Computed values

formula; symmetry; functional; remark; E_mix (ref. Zr3N2 and Zr3C2, both Immm) [meV per atom]
Zr6CN3; C2; LDA; doubtful: it includes the strain energy of another functional's geometry; -18.04